First-principles data

r²SCAN run on Ni2TaGa in Fm-3m, (111) surface, ending in Ga over Ni and, on the other side, ending in Ni over Ta finished: average surface energy = 2.26 J m-2, mean surface stress (f_xx + f_yy)/2 (tension positive) = 0.6 N/m
r²SCAN run on Pt2RhSc4Zn(01-12) slab in R-3m, terminated by a half-occupied layer of RhZn, with 2 Sc beneath finished: average surface energy = 1.53 J m-2, mean surface stress (f_xx + f_yy)/2 (tension positive) = 1.9 N/m
r²SCAN run on tetratin triphosphide(10-11) slab in R-3m, Sn-terminated, with P and P beneath and, on the other side, Sn-terminated, with P and Sn beneath finished: average surface energy = 0.47 J m-2, mean surface stress (f_xx + f_yy)/2 (tension positive) = 0.7 N/m
r2SCAN+U run on Y3MoO7 in C2221, (001) surface, ending in Y2O3 over 2 O and, on the other side, ending in 2 O over YMo finished: average surface energy = 1.29 J m-2, mean surface stress (f_xx + f_yy)/2 (tension positive) = 0.6 N/m
r²SCAN run on CsCl-type LaCd in Pm-3m, (111) surface, ending in Cd over La and, on the other side, ending in La over Cd finished: average surface energy = 0.93 J m-2, mean surface stress (f_xx + f_yy)/2 (tension positive) = 0.6 N/m
r2SCAN+rVV10 run on Ag2AlGaTe4(101) slab in I-4, Te-terminated, with Ga beneath and, on the other side, Ag-terminated, with Te, Ag, Te and Al beneath finished: average surface energy = 0.43 J m-2, mean surface stress (f_xx + f_yy)/2 (tension positive) = 0.2 N/m
r²SCAN run on C3Mo2Tm2(100) slab in C2/m, C-terminated, with Tm beneath and, on the other side, Tm-terminated, with Mo beneath finished: average surface energy = 2.57 J m-2, mean surface stress (f_xx + f_yy)/2 (tension positive) = 0.0 N/m
r²SCAN run on CoMn2Sn(011) slab in Imm2, terminated by a half-occupied layer of Mn, with Mn and Co beneath and, on the other side, terminated by a half-occupied layer of Mn, with Sn beneath finished: average surface energy = 1.37 J m-2, mean surface stress (f_xx + f_yy)/2 (tension positive) = 2.6 N/m
r2SCAN+rVV10 run on Bi3S4 in C2/m, (40-1) surface, ending in Bi over S and, on the other side, ending in S over Bi finished: average surface energy = 0.15 J m-2, mean surface stress (f_xx + f_yy)/2 (tension positive) = 0.6 N/m
r2SCAN+rVV10 run on AlCdSbTe(0001) slab in R3m, terminated by a half-occupied layer of Cd, with Sb beneath and, on the other side, terminated by a half-occupied layer of Cd, with Te beneath finished: average surface energy = 0.81 J m-2, mean surface stress (f_xx + f_yy)/2 (tension positive) = 0.6 N/m
r²SCAN run on Al16Ru7Sc6(111) slab in Fm-3m, terminated by 3 Al, with Al beneath and, on the other side, terminated by 3 Sc, with 3 Al beneath finished: average surface energy = 1.88 J m-2, mean surface stress (f_xx + f_yy)/2 (tension positive) = 1.2 N/m
r²SCAN run on GdPt4In in F-43m, (110) surface, ending in half a plane of Pt over GdPt2In finished: average surface energy = 1.39 J m-2, mean surface stress (f_xx + f_yy)/2 (tension positive) = 1.8 N/m
r²SCAN run on C4GaZr6(001) slab in Cmcm, Zr-terminated, with C beneath and, on the other side, ZrGa-terminated, with Zr beneath finished: average surface energy = 1.87 J m-2, mean surface stress (f_xx + f_yy)/2 (tension positive) = 2.5 N/m
r²SCAN run on Ho5Mg24(100) slab in I-43m, terminated by a half-occupied layer of Mg, with Ho beneath and, on the other side, terminated by a half-occupied layer of Mg, with 4 Mg beneath finished: average surface energy = 0.92 J m-2, mean surface stress (f_xx + f_yy)/2 (tension positive) = 0.5 N/m
r²SCAN run on AlB6Cr4 MAB phase(001) slab, terminated by a half-occupied layer of Cr, with AlB6 beneath finished: average surface energy = 3.01 J m-2, mean surface stress (f_xx + f_yy)/2 (tension positive) = 0.6 N/m
r²SCAN run on Nd3Ni2Sn7(010) slab in Cmmm, terminated by 2 Sn, with Ni beneath and, on the other side, NdSn-terminated, with 2 Sn beneath finished: average surface energy = 0.96 J m-2, mean surface stress (f_xx + f_yy)/2 (tension positive) = 1.8 N/m